cubic Co8N in Fm-3m, (111) face, 16.4 Å thin film by MACE-MPA-0 (machine-learned potential) -> surface energy 2.38 J/m2
trigonal NaLiBe2P2 in P-3m1, (11-20) face, 5.5 Å thin film by HSEsol (remark: doubtful: it includes the strain energy of another functional's geometry) -> surface energy 1.00 J/m2
trigonal FrK2H3 in P-3m1, (11-20) face, 8.3 Å thin film by HSE06 -> surface energy 0.22 J/m2
AgCuAu2Sn2 in Cmme, (010) surface, 6.6 Å film by HSEsol (remark: doubtful: it includes the strain energy of another functional's geometry) -> surface energy 0.77 J/m2
tetragonal Sc4TiSb5 in I4/mmm, (100) face, 8.1 Å thin film by r²SCAN -> surface energy 1.06 J/m2
monoclinic MgMnBi2S4Cl2 in C2/m, (010) face, 7.7 Å thin film by r²SCAN (remark: not the ground state) -> surface energy 0.41 J/m2
tetragonal MgHf2Ni2 in P4/mbm, (100) face, 10.8 Å thin film by rMS-RPBEl (remark: doubtful: it includes the strain energy of another functional's geometry) -> surface energy 1.96 J/m2
MgPbSnSe3 in P3m1, (11-20) surface, 8.3 Å film by r²SCAN -> surface energy 0.24 J/m2
tetragonal SrFeCoSi2 in I-4m2, (100) face, 5.9 Å thin film by PET-OMat-S (machine-learned potential) -> surface energy 1.48 J/m2
monoclinic Y2Ni2Cu3 in C2/m, (100) face, 8.8 Å thin film by BEEF-vdW (remark: doubtful: it includes the strain energy of another functional's geometry) -> surface energy 1.11 J/m2
Ga4GeSb2Te in I-42m, (100) surface, 12.1 Å film by HSE06 -> surface energy 0.78 J/m2
tetragonal FePt5 in P4/mmm, (110) face, 5.8 Å thin film by PBEsol -> surface energy 2.32 J/m2